monoclinic Mn2SnS6 (C2/m), neutral native Mn interstitial, supercell of 27 atoms
functional: r2SCAN+rVV10
remark: doubtful: the moment doesn't fit the electron count, so bands are partly filled on this k-mesh
net spin moment of the cell: 23.97 μB
largest spin moment on one atom: 4.251 μB